We ran WC on InMoO<sub>4</sub>F [C2/m] (at 1.5 gigapascals) and found that its calculated smallest direct gap is 3.886 eV.
When Cu<sub>2</sub>CaGeTe<sub>4</sub> [I-42m] ((100)-plane biaxial strain: -2.4%) is calculated with r2SCAN, the energy relative to the unstrained cell is 3.971 meV/atom and the mean in-plane stress, positive in tension is -0.879 GPa.